DFT results

At the rev-vdW-DF2 level, the reaction Rh(CH2CHCHCH2)(Cp)* → Rh(CH2CHCHCH)(Cp)* + H* on Rh(100) (remark: this method puts whole depositions too far uphill; an adsorbate's ring lies on the surface, and has nearly left its metal) shows a reaction energy at infinite separation of the adsorbed species of -0.36 eV.